With PET-OMat-S (machine-learned potential), we obtain for Sr$_4$Pt (P2/m, no. 10) a mean atomic volume of 46.2 Å^3/atom.
Calculations on CdBe$_3$STe$_3$ (R3m, no. 160) with r2SCAN+rVV10 yield a direction-averaged hole mass m$_h$ (harmonic mean) of 0.365 mₑ.
Calculations on CoPtSi$_4$ (P4/mmm, no. 123) with r²SCAN yield a D$_{calc}$ of 7.197 g cm⁻³, an average distance from each atom to its closest neighbor of 2.343 Å, a mean bond length at the Co site for 8-fold coordination of 2.315 Å and a mean bond length at the Pt site for 8-fold coordination of 2.485 Å.
With HSE06, we obtain for B$_2$NP (P$\bar{4}$m2, no. 115) (at 4 gigapascals) (remark: without LO-TO splitting) a highest optical phonon frequency at Γ of 969 cm-1.
Calculations on ScAgSe$_2$ (R3m, no. 160) with r²SCAN yield a mean atomic volume of 23.8 Å^3/atom.
With HSE06, we obtain for Al3Cu2Tb (P6/mmm, #191) a theoretical band gap of 0.00 eV.
With PET-OMAD-S (machine-learned potential), we obtain for SnP$_2$ (Pa$\bar{3}$, no. 205) a bulk modulus B$_0$ of 75 GPa.
With PBEsol, we obtain for RbIrS$_2$ (P$\bar{3}$m1, no. 164) (remark: without LO-TO splitting) a highest optical phonon frequency at Γ of 343 cm-1.
Calculations on NaSr$_2$SbO (P4/mmm, no. 123) with r²SCAN yield a mean atomic volume of 24.7 Å^3/atom.
With HSE06, we obtain for KNaIn$_2$Br$_4$ (P2/m, no. 10) a D$_{calc}$ of 3.623 g cm⁻³, an average distance from each atom to its closest neighbor of 3.199 Å, a unit-cell parameter a of 7.962 Å, a b lattice parameter of 4.596 Å, a c lattice constant of 8.101 Å and a β angle of the conventional unit cell of 109.1 deg.
Calculations on Ti$_3$AlCN (P$\bar{3}$m1, no. 164) with r²SCAN yield a unit-cell parameter a of 3.035 Å, a c lattice constant of 18.48 Å, a D$_{calc}$ of 4.430 g cm⁻³ and an average distance from each atom to its closest neighbor of 2.210 Å. In the lab, Ti3AlCN (hexagonal, P63/mmc) shows a density of 4.5 g/cm³ (polycrystal, experimental density).
With LDA, we obtain for matlockite-type BaFCl (P4/nmm) (+3.6% shear strain between [001] and [110]) an ε$_∞$ (isotropic average) of 3.029 and an orientationally averaged refractive index in the long-wavelength limit of 1.740. Experiment gives unstrained BaFCl (tetragonal, P4/nmm) a refractive index of 1.64 (single value).